PBEsol run on (100)-oriented HfZrFe₄Si₂ surface (P4/mmm), no spin (remark: may be polar) finished: surface energy per unit area = 2.44 J/m2
PBEsol run on Ba₂Pt₉Si₅Sb (C2) finished: bulk modulus = 109 GPa
vdW-DF3-opt2 run on HgW₁₈S₃₅ (P3m1) (remark: the magnetic order is undecided) finished: largest site-resolved magnetic moment = 0.25 Bohr magnetons, saturation magnetic polarisation Js = 0.02 T
HSE06 run on pyrochlore scandium digermanate finished: computed smallest direct gap = 5.71 eV, computed Eg^SOC = 5.60 eV